DFT results

With r²SCAN+DMFT at 600 K with a fixed double counting, we obtain for ScFe [Pm-3m] (double counting: fixed, bands: r2scan, kelvin: 600) (remark: with mostly assumed scattering) a paramagnetic-state electron thermal conductivity at 600 K from dynamical mean-field theory of 40.0 W m⁻¹ K⁻¹.

Calculations on the Hf-Co-Ni compound Hf₂Co₃Ni [R-3m] (j: 1.4, double counting: fixed, bands: r2scan, kelvin: 600) with r²SCAN+DMFT at 600 K with J = 1.4 eV and a fixed double counting (remark: with mostly assumed scattering) yield a paramagnetic-state electron thermal conductivity at 600 K from dynamical mean-field theory of 22.5 W m⁻¹ K⁻¹.